Simulation summary

## Y8Sn5Bi (space group No. 82), neutral antisite Bi on the Y sublattice (site 1 of 2), 28-atom supercell, elemental reference states
DFT-HSE06 results
remark: doubtful: it includes the strain energy of another functional's geometry
formation enthalpy: 1.7 eV

## Rh2Ni3 (space group No. 166)
DFT-r2SCAN results
remark: doubtful
elastic stiffness c44: 101.0 GPa
Poisson's ratio (Voigt–Reuss–Hill average): 0.280
polycrystalline P-wave velocity: 6.110 km s⁻¹
aggregate shear-wave velocity V_S: 3.377 km s⁻¹
Debye temperature (elastic): 487.4 K

## Ag3Cu2(1 1 0) slab (space group No. 139), thickness t = 5.9 Å
DFT-PBEsol results
surface energy σ: 1.3 J m-2

## Ru3PtAl4(11-20) slab (space group No. 166), thickness t = 10.5 Å
r2SCAN+SOC results
E_vac − E_F: 4.8 eV

## ordered Si0.5Ge0.25Sn0.25 (space group No. 42), B at the Si position, site fraction 1/16
DFT-HSE06 results
remark: doubtful
substitution energy E_sub: 1.2 eV

## LiEuO2(1 0 0) slab (space group No. 62), thickness t = 5.6 Å
DFT-r2SCAN results
magnetic moment: 1.5 μ_B/atom

## Mg3Sc2Ru (space group No. 123), Ca at the Mg position (next to 12 Mg), site fraction 1/27
SOGGA results
remark: doubtful: it includes the strain energy of another functional's geometry
substitution energy E_sub: 0.1 eV

## RbSrCl2Br(1 0 1) slab (space group No. 127), thickness t = 9.4 Å
rMS-RPBEl results
electron affinity (EA): 1.6 eV